Calculated properties

* freestanding (011)-oriented ZrO₂ thin film 4 cation layers thick, cut from the ferroelectric orthorhombic Pca2_1 phase, polar along c, each face carrying 3 H₂O per 38 Å² cell, with 1 H⁺ fewer on the positive face and 1 more on the negative face: r2SCAN on r2SCAN+rVV10 geometries (remark: not checked against measurements; rough, as the bare film leaves this phase) H₂O adsorption energy per cell relative to the bare film (negative = favorable) -6.368 eV
* amorphous HfO2 with 6.7 OH per nm², dimethylbis(methylcyclopentadienyl)hafnium adsorbed on a full inhibitor layer of butanethiol (bound by BuSH + OH* → C4H9S* + H2O; 3.3 per nm²), 1.19 nm² cell: ωB97M-V//r2SCAN+rVV10 (remark: not checked against measurements; one patch of a glass that a learned potential made) non-dissociative adsorption energy (negative if bound) -0.96 eV
* GB self-diffusion in fcc-Ag along the Σ9(221)[11̄0] STGB: r²SCAN (remark: this method missed its lab check) activation energy for Ag vacancy migration along [11̄0] 0.18 eV, activation energy for Ag vacancy migration along [114̄] 0.18 eV, silver self-interstitial migration barrier, [11̄0] direction 0.31 eV
* otherwise H-covered 4H-SiC(112̄0), reaction H(g) + Cl* → HCl(g) (abstraction by a radical) at a surface Si atom, neighbouring C atom carrying H, lateral cell area 1.07 nm²: HSE06-D3(BJ)//r2SCAN+rVV10 (remark: not checked against measurements) pre-reaction adsorption energy, negative when bound -0.02 eV, reaction energy ΔE, separated reactants → separated products 0.40 eV, ΔE_rxn from the separated reactants to the adsorbed products, prior to desorption 0.21 eV, product desorption energy 0.19 eV
* aqueous conversion of [MoO2(C2HO4)2(H2O)2] (distorted octahedral, singlet, ligand bound by 2 carboxyl O, protonated at carboxyl O ×2) to [MoO2(C2HO4)2(H2O)] (octahedral, singlet, ligand bound by 3 carboxyl O, protonated at carboxyl O ×2), balanced by liquid water; ligand, in any protonation state: oxalate: ωB97M-V/SMD//B3LYP-D4 with no outer waters (remark: not checked against measurements) change in standard Gibbs free energy at 25 °C -15.0 kJ/mol
* amorphous indium gallium zinc oxide with an atomic ratio of In:Ga:Zn = 2:2:1, Ga atom (bonded to 4 O; 3.09 Å from the defect) at interstitial H (charge -1; as a hydroxyl; nearest metals Zn at 2.4 Å, In at 2.7 Å, In at 2.8 Å, Ga at 2.9 Å and In at 3.1 Å): LAK on r2SCAN geometries (remark: such values missed their lab check; a learned potential made the glass; metals trap two of the electrons, and in HSE06 such forms are almost never as stable as charge +1) gallium-71 quadrupolar coupling C_Q 19.2 MHz
* gas-phase reaction ZnI2 + H2O → ZnI(OH) + HI: transition-state theory on r2SCAN-D4//ωB97M-V (remark: not checked against measurements; the saddle lies below the separated products; the barrier from the reactants' complex may be much higher) log10 of the rate per molecule in s⁻¹ at a co-reactant partial pressure of 100 Pa and 200 °C -4.3, log10 of the rate per molecule in s⁻¹ at a co-reactant partial pressure of 100 Pa and 300 °C -2.8, log10 of the rate per molecule in s⁻¹ at a co-reactant partial pressure of 100 Pa and 400 °C -1.7
* gas-phase reaction CH3CH(CH3)CH(CH3)CH3 → CH3CH(CH3)CHCH3 + CH3: a collision-limit estimate on CCSD(T)//PBE0-D3(BJ) with Lindemann falloff (remark: not checked against measurements) log₁₀ k_ub (s⁻¹), upper bound at T = 300 °C and p(N₂) = 100 Pa -12.9
* BCl₃ on Si(100)-(2×1) with each dimer atom capped by a single H, molecular adsorbate, areal density 0.85 nm⁻²: CCSD(T)-corrected RPA+rSE//r2SCAN+rVV10 (remark: not checked against measurements) adsorption energy E_ads (negative = exothermic) -0.28 eV
* Cl substituting for O in an orthorhombic Hf₀.₅Zr₀.₅O₂ capacitor with W(001) electrodes, 2.3 Å from the outermost atomic plane of the electrode at interface 1, coordinated by 2 Hf and 1 W, 7.5×10¹³ cm⁻²: LAK (remark: one site in one model; includes a wider rearrangement of the stack; not checked against measurements) E_form (E_F = electrode Fermi level, μ referenced to molecular Cl₂ and O₂) 3.47 eV
* a free-standing (001) film of 4 cation layers cut from α-PbO2-type (Pbcn) TiO2, indexed on a 4.5 × 5.5 × 4.9 Å cell, bare: r2SCAN+rVV10 (remark: not checked against measurements; the k-mesh can miss a band edge) E_vac − E_VBM averaged over both surfaces 7.30 eV, mean electron affinity of the two faces 4.35 eV, calculated electronic band gap (counting any surface states) 2.95 eV
* amorphous Si₃N₄ with 4.3×10¹⁴ cm⁻² NH₂ and 4.3×10¹⁴ cm⁻² NH, reaction N-H* + MoCl5 → N-MoCl4* + HCl at a full inhibitor layer of dichlorodimethylsilane (bound by SiMe2Cl2 + H* → SiC2H6Cl* + HCl; 2.6 per nm²), 1.16 nm² supercell: HSE06-D3(BJ)//r2SCAN+rVV10 (remark: not checked against measurements; from a constrained structure, not a true saddle; its edge-sharing tetrahedra may be unusually reactive; one patch of a glass that a learned potential made; the slab has a lower form) transition-state energy relative to the separated reactants -0.10 eV, E_TS(inhibited) − E_TS(uninhibited), each at its best site 1.17 eV
* a free-standing (011) film of 8 cation layers cut from polar orthorhombic (Pca21) Hf0.5Zr0.5O2, polar axis c, Hf and Zr in alternate planes, with 3 × (O replaced by 2 F) on each face per 37 Å² cell: PBEsol on r2SCAN+rVV10 geometries (remark: not checked against measurements; includes the effect of the field from its faces' net charge) surface excess energy per unit area, averaged over the top and bottom surfaces and referenced to the crystal and free HF and H₂O at 0 K -0.651 J/m², ΔE vs. bulk m-phase (P21/c) and free HF and H₂O at 0 K -135.1 meV per cation
* elementary step CH₃CHCHC* + * → CH₃CCHC* + H* on θ-CuAl₂(001) with Al termination: harmonic transition-state theory on optB88-vdW//rev-vdW-DF2 (remark: the same calculation in rev-vdW-DF2 missed its lab check on barriers; the surface itself rearranges) log10 of the backward rate constant in site⁻¹ s⁻¹ at 300 °C and unit coverages 4.8
* near-interface oxygen vacancy in a-HfO₂/a-InGa₃Zn₂O₈, interface 1, depth 1.4 Å into a-InGa₃Zn₂O₈, CN(Ga) = 2, CN(Hf) = 1: HISS (remark: one site in one model; includes a wider rearrangement of the stack; not converged with the cell's size; a lower structure may be missing; the same calculation in HSE06 missed its lab check) disproportionation energy U_eff for 2 D^q → D^(q+1) + D^(q−1), q = +1 -2.46 eV
* pristine RuAl (110) facet, O atom (bonded to C and Ti, and to Ru of the surface) of intact adsorbed Ti(OMe)4, adsorbed at an areal density of 1.00/nm²: r2SCAN ΔSCF on r2SCAN+rVV10 geometries (remark: not checked against measurements) core-level O 1s binding-energy shift (relative to O bonded to C and Ti in gaseous Ti(OMe)4, after adding the adsorbate-free surface's work function) -1.04 eV, initial-state part of the O 1s shift (relative to O bonded to C and Ti in gaseous Ti(OMe)4, after adding the adsorbate-free surface's work function) 1.39 eV, final-state (screening) part of the O 1s shift (relative to O bonded to C and Ti in gaseous Ti(OMe)4, after adding the adsorbate-free surface's work function) -2.43 eV
* interstitial H in amorphous InGaZnO4 (cooled at 270 K/ps): HSE06 (remark: a learned potential made the glass; not checked against measurements; the RPA puts such levels lower in energy; some of its traps are shallow in r2SCAN, and may ionise in a larger cell) transition energy E(+1/-1), standard deviation over sites 0.22 eV, spread (1σ) of the +1/-1 defect transition level over sites, once any downhill hop has occurred in each charge state 0.21 eV
* hydroxylated α-cristobalite SiO₂(101) (single silanols, 4.9 OH/nm²), Cl atom (in Cl2HHfSe; bonded to Hf; one of 2 alike) of the adsorbed product of the step O-HfCl3* + H2Se → O-HfCl2(SeH)* + HCl (earlier: HfCl4 binds at O-H and loses Cl as HCl), adsorbed at an areal density of 0.61/nm²: HSE06 ΔSCF on r2SCAN+rVV10 geometries (remark: its lab check passed, but had no case like this; the product may have lower forms) Cl 2p3/2 core-level binding energy (CLBE, from the surface's pre-adsorption vacuum level, aligned to one measured peak) 204.64 eV
* gaseous HfF: PBE0-D3(BJ) (remark: spin-orbit coupling is treated only roughly) total dipole moment 1.62 D, energy of the highest occupied molecular orbital -4.99 eV, calculated HOMO-LUMO energy gap 3.07 eV, zero-point vibrational correction 4.1 kJ/mol, standard absolute molar entropy, 298 K 245 J/(mol K), harmonic wavenumber of the strongest infrared band 683 cm⁻¹
* Mo2N (I41/amd), free-standing 0.79 nm thick (001) film, 12 atomic layers: r²SCAN (remark: not checked against measurements) E − E_bulk per atom at 0 K 0.336 eV atom⁻¹, excess energy per unit nominal surface area at 0 K 1.78 J/m²
* gas-phase dissociation Mo(NtBu)H2 → MoH2 + NtBu: PBE0-D3(BJ)//ωB97X-D3(BJ) (remark: not checked against measurements) BDE at 0 K 4.27 eV
* elementary step Ru(CH₂C(CH)CH₂)(C₆H₆)* → Ru(C₆H₆)* + CH₂C(CH)CH₂* over the Ru(0001) slab: optB88-vdW//rev-vdW-DF2 (remark: the same calculation in rev-vdW-DF2 missed its lab check) E_TS − E_IS, with the adsorbed reactant as initial state 0.33 eV
* Cl_Si at the coherent C54-TiSi₂(001)/O-terminated SiO₂(0001) (α-quartz) interface, substituting on the most compressed Si site, one solute atom per 0.59 nm², matched at 1:1 surface cells, rotated by 0.1°, SiO2 strained by -2.9% and -3.4%, with a the shortest axis and c the longest: r²SCAN (remark: not checked against measurements; an idealized interface, with no sites tried inside the SiO2; the solute relaxes over 1 Å off that site) E_seg vs. substitutional solute in bulk TiSi₂ (E_seg < 0: segregation favored) -1.61 eV
* H₂SO₄-facilitated water attack on cluster-modeled SiO₂ (Si(OSiH₃)₂F-OSiH₃) with Si-O bond rupture in an aqueous medium, explicit solvation by 3 extra waters, 1 molar etchant in preassociated form, associative channel: r2SCAN-D4/SMD//B3LYP-D4 (remark: this method missed its lab check) ΔG_RC relative to isolated reactants (T = 25 °C) 30.4 kJ/mol, ΔG‡(TS1) vs. separated reactants (Si–O formation, 25 °C) 65.5 kJ/mol, ΔG(INT1, adduct) at 25 °C relative to separated reactants 58.2 kJ/mol, ΔG(separated reactants → TS2) at 25 °C with 2 H transfers in TS2 67.1 kJ/mol, Gibbs free energy change from the separated reactants to the second intermediate, an adduct, at 25 °C 64.2 kJ/mol, ΔG(separated reactants → Si-O cleavage TS3) at 25 °C 68.1 kJ/mol